With RPBE ΔSCF on r²SCAN+rVV10 geometries, we obtain for a surface Mo atom (bonded to 10 Mo, and to 2 C of the adsorbate; 0.2 Å above the adsorbate-free surface's top heavy atom) beside intact adsorbed pyrrole on adsorbate-free Mo(110) (coverage = 0.89/nm2) (remark: its lab check passed, but had no case like this) a core-level Mo 3d5/2 binding energy (from the Fermi level, calibrated to one measured line) of 227.94 eV and a core-level Mo 3d5/2 binding-energy shift (relative to the substrate's own line) of 0.05 eV.